Calculated properties

A barium-site vacancy in rhombohedral Ba$_{2}$O$_{6}$SrTe (space group R$\bar{3}$) was studied in r2SCAN with HSE06 band edges (remark: further charges may be stable), where its PL FWHM (300 K, electron capture, initial charge -1) equals 0.73 eV.
A dilute Bi solute in NiPtSi2 (space group P21/m) was studied in r2SCAN (remark: it replaces Si; with a chemical potential of -0.37 eV for the replaced atom), where its enthalpy of dissolution of the solute from its elemental form equals 2.03 eV.
Within r2SCAN, a neutral oxygen-site vacancy in rutile O$_{2}$Ru (in the oxygen-rich limit) is found to have a ΔE$_{f}$ of 4.0 eV.
Within r2SCAN+rVV10 with HSE06 band edges, a sulfur-site vacancy in hexagonal ordered W$_{0.75}$Mo$_{0.25}$S$_{2}$ (space group P$\bar{6}$m2) (Wyck. 2h, x/a = 1/3, y/b = 2/3, z/c = 0.44) is found to have an acceptor level (-/0) above E$_{v}$ of 0.89 eV and an acceptor level (-/0) below E$_{c}$ of 0.42 eV.
Within r2SCAN+rVV10, tetragonal CsCdAs (cesium cadmium arsenide) (space group P4/nmm) is found to have an average volume per atom of 31 A^3/atom.
Within HSE06, a pair made of indium substituting for gallium and lithium substituting for gallium in monoclinic Ga$_{2}$O$_{3}$ is found to have an E$_{bind}$ for (In$_{\mathrm{Ga}}$-Li$_{\mathrm{Ga}}$)$^{×}$ from In$_{\mathrm{Ga}}^{×}$ + Li$_{\mathrm{Ga}}^{×}$ (energy released on pairing) of 0.10 eV, an E$_{bind}$ for (In$_{\mathrm{Ga}}$-Li$_{\mathrm{Ga}}$)′ from In$_{\mathrm{Ga}}^{×}$ + Li$_{\mathrm{Ga}}$′ (energy released on pairing) of 0.07 eV and an E$_{bind}$ for (In$_{\mathrm{Ga}}$-Li$_{\mathrm{Ga}}$)′′ from In$_{\mathrm{Ga}}^{×}$ + Li$_{\mathrm{Ga}}$′′ (energy released on pairing) of 0.00 eV.
Within HSE06, the alpha-CoO$_{6}$V$_{2}$ (010) surface (a half layer of CoO6V2 termination above CoO6V2, from the bulk band edges) is found to have an E$_{vac}$ − E$_{VBM}$ of 8.0 eV.
F on O's site in CoBO3 (space group R-3c) (in equilibrium with the phases into which the crystal would decompose) was studied in r2SCAN with HSE06 band edges, where its formation energy at the VBM for charge state +1 equals -0.22 eV and its formation energy at the VBM for charge state 0 equals 1.42 eV.
The (010) surface of SrZnNi(PO4)2 (space group P-1) (ending in Zn over O, O, O, P and O) was studied in r2SCAN+U, where its magnetic moment within the atomic spheres of the uppermost Ni atoms equals 1.66 μB.
Within r2SCAN, the hexagonal Hf-Cu-Ga compound HfCuGa (0001) surface (space group P6$_{3}$/mmc) (a half layer of Hf termination above CuGa) is found to have a mean tensile surface stress (τ$_{11}$ + τ$_{22}$)/2 of -0.2 N/m.
the hexagonal Yb-Au-In compound YbAuIn (11$\bar{2}$1) surface (space group P$\bar{6}$2m) (2 Au termination above 2 Yb) was studied in r2SCAN, where its workfunction equals 3.5 eV.
the NASICON-type BaO$_{24}$P$_{6}$Zr$_{4}$ (01$\bar{1}$2) surface (P termination above O, from the bulk band edges) was studied in HSE06, where its E$_{vac}$ − E$_{VBM}$ equals 8.2 eV.
A pair made of oxygen substituting for carbon and phosphorus substituting for silicon in 4H-CSi was studied in HSE06, where its E$_{bind}$ for (O$_{\mathrm{C}}$-P$_{\mathrm{Si}}$)$^{•••}$ from O$_{\mathrm{C}}^{••}$ + P$_{\mathrm{Si}}^{•}$ (energy released on pairing) equals -1.71 eV, its E$_{bind}$ for (O$_{\mathrm{C}}$-P$_{\mathrm{Si}}$)$^{••}$ from O$_{\mathrm{C}}^{•}$ + P$_{\mathrm{Si}}^{•}$ (energy released on pairing) equals 0.17 eV and its E$_{bind}$ for (O$_{\mathrm{C}}$-P$_{\mathrm{Si}}$)$^{•}$ from O$_{\mathrm{C}}^{×}$ + P$_{\mathrm{Si}}^{•}$ (energy released on pairing) equals 1.57 eV.
Within DD-RSH-CAM, fluorine substituting for oxygen in tetragonal GaO (gallium oxide) (space group P4$_{1}$2$_{1}$2) (remark: further charges may be stable) is found to have a transition level (-/+) above E$_{v}$ of 4.13 eV and a transition level (-/+) below E$_{c}$ of 1.97 eV.
Within r2SCAN with HSE06 band edges, Ba on Ca's site in Ba2CaTeO6 (space group Fm-3m) (remark: further charges may be stable) is found to have a no. of unpaired e⁻ (charge +1) of 1 and a no. of unpaired e⁻ (charge 0) of 0.00.
Within r2SCAN, the orthorhombic Y-Sc-In compound YSc$_{5}$In$_{6}$ (123) surface (space group Immm) (YSc$_{5}$In$_{6}$ termination above YSc$_{5}$In$_{6}$) is found to have a mean tensile surface stress (τ$_{11}$ + τ$_{22}$)/2 of 1.1 N/m.
Within r2SCAN+rVV10 with HSE06 band edges, antisite boron on the selenium sublattice in orthorhombic B$_{2}$BaSe$_{4}$ (space group Cccm) (Wyckoff position 8l (0.25, 0.89, 0)) (remark: further charges may be stable) is found to have a ZPL energy for hole capture by the 0 charge state of 1.66 eV, a relaxation energy for hole capture in charge state 0 of 0.66 eV, a mean energy of the phonons coupled to hole capture by a centre of charge 0 of 36 meV, a classical hole capture barrier from the configuration coordinate diagram (initial charge 0) of 0.37 eV, a PL peak position for radiative hole capture by the 0 charge state of 0.99 eV and an emission linewidth at room temperature for hole capture by the 0 charge state of 0.47 eV.
A dilute Cu solute in tetragonal YC2 (space group I4/mmm) was studied in r2SCAN (remark: it replaces C; with a chemical potential of 0.0 eV for the replaced atom), where its enthalpy of dissolution of the solute from its elemental form equals 1.90 eV.
The (110) surface of MnSO4 (space group Cmcm) (ending in half a plane of Mn over O, from the bulk band edges) was studied in r2SCAN+U, where its electron affinity equals 1.7 eV.
The (101) surface of NdRh2Ge2 (neodymium rhodium germanide) (space group I4/mmm) (outermost layer Nd, subsurface Rh and, on the other side, outermost layer Rh, subsurface Ge) was studied in r2SCAN, where its mean specific surface energy equals 1.63 J/m² and its mean direction-averaged surface stress (tensile positive) equals 1.0 N/m.
A neutral silicon-site vacancy in orthorhombic AlP$_{3}$Si (space group Pnma) (in the silicon-rich limit) was studied in r2SCAN (remark: ends as P on Si's site beside a vacancy of P), where its ΔE$_{f}$ equals 2.3 eV.
Within r2SCAN, the orthorhombic FeS$_{2}$ (100) surface (S termination above Fe) is found to have a mean tensile surface stress (τ$_{11}$ + τ$_{22}$)/2 of 1.2 N/m.
A randomly substituted solid solution of Cd$_{0.133}$Ge$_{0.867}$Te (space group R3m) was studied in r2SCAN+rVV10 (remark: The semilocal gap was 0.05 eV narrower at other k-points than at the end members' valleys, so the gap is too wide by about that), where its average Ge–Te bond length equals 3.02 Å and its average Cd–Te bond length equals 3.05 Å.
Within r2SCAN with HSE06 band edges, antimony substituting for tin in triclinic Cu$_{2}$S$_{3}$SeSnZn (space group P1) is found to have a ZPL energy for hole capture by the 0 charge state of 0.61 eV, a relaxation energy for hole capture in charge state 0 of 0.18 eV, a mean energy of the phonons coupled to hole capture by a centre of charge 0 of 25 meV, a lower bound to the Huang-Rhys S factor for hole capture at a centre in charge state 0 of 7.3, a classical hole capture barrier from the configuration coordinate diagram (initial charge 0) of 0.25 eV and a PL peak position for radiative hole capture by the 0 charge state of 0.43 eV.
Within r2SCAN with HSE06 band edges, nitrogen substituting for selenium in orthorhombic BCuSe$_{2}$ (space group Pna2$_{1}$) (crystallographic site 4a located at 0.06, 0.6, 0.66) is found to have an acceptor level (-/0) above E$_{v}$ of 0.07 eV and an acceptor level (-/0) below E$_{c}$ of 2.54 eV.
Within r2SCAN with HSE06 band edges, manganese substituting for gallium in cubic Lu$_{3}$Ga$_{5}$O$_{12}$ (lutetium gallium oxide) (space group Ia$\bar{3}$d) (24d site (0.38, 0, 0.25), growth conditions most favorable to the defect) is found to have a formation energy at the VBM for charge state +4 of -3.93 eV, a formation energy at the VBM for charge state +3 of -3.94 eV, a formation energy at the VBM for charge state +2 of -3.58 eV, a formation energy at the VBM for charge state +1 of -1.67 eV and a formation energy at the VBM for charge state -1 of 4.29 eV.
Al on Si's site next to As on Si's site in diamond cubic Si (space group Fd-3m) was studied in r2SCAN, where its relative energy of the most stable configuration found at 3.85 Å separation (q = 0, closest pair set to zero) equals 0.51 eV, its relative energy of the most stable configuration found at 4.52 Å separation (q = 0, closest pair set to zero) equals 0.56 eV and its relative energy of the most stable configuration found at 5.45 Å separation (q = 0, closest pair set to zero) equals 0.59 eV.
The (010) face of orthorhombic Y$_{3}$CoO$_{6}$ (yttrium cobalt oxide) (space group Cmc2$_{1}$) (2 O termination above O and 3 Y) was studied in r2SCAN+U, where its surface relaxation Δz of the outer O atoms (relative to the slab center, outward positive) equals -0.24 Å.
Within r2SCAN, the β-Ca$_{2}$O$_{4}$Si (10$\bar{1}$) surface (2 O termination above O) is found to have a surface energy γ of 0.9 J/m².
A pair made of carbon substituting for silicon and magnesium substituting for silicon in beta-N$_{4}$Si$_{3}$ was studied in HSE06 (remark: some electrons of C_Si–Mg_Si(-4) may be the host's own; C_Si–Mg_Si(-4) may not be converged), where its transition level (4-/2-) above E$_{v}$ equals 4.99 eV and its transition level (4-/2-) below E$_{c}$ equals 0.78 eV.
Antisite oxygen on the sulfur sublattice in monoclinic AsAuOS (space group P2$_{1}$) (crystallographic site 2a located at 0.22, 0.2, 0.81) was studied in r2SCAN with HSE06 band edges, where its transition level (2-/0) above E$_{v}$ equals 2.13 eV and its transition level (2-/0) below E$_{c}$ equals 0.74 eV.
Within HSE06, interstitial vanadium diffusion in ZnTe (zinc telluride) (charge state +2, unpaired electrons: 3) (remark: The search reached its limit of time before it had tried every likely hop, so a lower path is likelier than usual) is found to have a 3D migration energy barrier E$_{m}$ of 1.46 eV.